* bare rutile SnO2(110), top Sn atom (originally bonded to 5 O) carrying 3 acac (the surface has 3 H on its O atoms), 1.29 nm² cell: r2SCAN+rVV10 (remark: a state may be metastable; crowded by its periodic images; sensitive to the slab's thickness) atomic charge of Sn from Bader analysis 2.66 e, summed ligand Bader charge -2.02 e, Δz(Sn), outward positive 1.98 Å, shortest bond distance from the Sn atom to the surface 2.05 Å, N_b(Sn–surface), remaining 3
* SnF4(001), top Sn atom (originally bonded to 6 F) carrying 1 py (py = pyridine), 1.65 nm² cell: r2SCAN+rVV10 atomic charge of Sn from Bader analysis 2.77 e, summed ligand Bader charge 0.32 e, Δz(Sn), outward positive 0.10 Å, shortest bond distance from the Sn atom to the surface 2.08 Å, N_b(Sn–surface), remaining 5